First-principles data

Formula  Symmetry  Case  Functional  Remark  Result
hexagonal GaN  -  missing Ga atom neighboring a substitutional In impurity at the Ga site  HSE06  In_Ga–v_Ga(+1) can rearrange into a lower defect; In_Ga–v_Ga can rearrange into a lower defect  binding energy (positive if they attract) (Fermi level at the valence band's top) -0.03 eV
monoclinic HfO2  P21/c  substitutional Ca impurity at the Hf site neighboring a substitutional Ba impurity at the Hf site  HSE06  the host may rearrange around Ba_Hf–Ca_Hf(-2); the host may rearrange around Ba_Hf(0)  binding energy (positive if they attract) (Ba_Hf(0) + Ca_Hf(-2) → Ba_Hf–Ca_Hf(-2)) 1.01 eV
baddeleyite (ZrO2)  -  missing O atom neighboring a substitutional Sc impurity at the Zr site  HSE06  the host may rearrange around Sc_Zr(+1)  binding energy (positive if they attract) (Fermi level at the host's own trapped hole's level) 0.37 eV
wurtzite AlN  P63mc  B on Al's site next to Ca on Al's site  HSE06  -  binding energy (positive if they attract) (Fermi level at the valence band's top) 0.38 eV; binding energy (positive if they attract) (Fermi level at mid-gap) 0.37 eV; binding energy (positive if they attract) (Fermi level at the conduction band's bottom) 0.37 eV; binding energy (positive if they attract) (between neutral defects) 0.90 eV
4H-SiC  P63mc  As on Si's site next to P on Si's site  HSE06  -  binding energy (positive if they attract) (Fermi level at the valence band's top) -0.46 eV; binding energy (positive if they attract) (Fermi level at mid-gap) -0.46 eV; binding energy (positive if they attract) (Fermi level at the conduction band's bottom) 0.19 eV; binding energy (positive if they attract) (between neutral defects) 0.19 eV
alpha-Al2O3  -  missing Al atom neighboring a substitutional Ca impurity at the Al site  r2SCAN  Ca_Al–v_Al can rearrange into a lower defect; v_Al can rearrange into a lower defect  binding energy (positive if they attract) (Ca_Al(-1) + v_Al(-1) → Ca_Al–v_Al(-2)) 0.32 eV; binding energy (positive if they attract) (Ca_Al(-1) + v_Al(-2) → Ca_Al–v_Al(-3)) -0.02 eV
ZrHfO4  Pc  substitutional Sr impurity at the Hf site neighboring a substitutional La impurity at the Hf site, chemically ordered alloy  HSE06  the host may rearrange around La_Hf–Sr_Hf(+2); the host may rearrange around La_Hf(+1); the host may rearrange around Sr_Hf(+1)  binding energy (positive if they attract) (La_Hf(+1) + Sr_Hf(+1) → La_Hf–Sr_Hf(+2)) 0.04 eV
monoclinic Ga2O3  -  substitutional Zr impurity at the Ga site neighboring a substitutional Al impurity at the Ga site  r2SCAN  -  binding energy (positive if they attract) (Al_Ga(0) + Zr_Ga(+1) → Al_Ga–Zr_Ga(+1)) 0.04 eV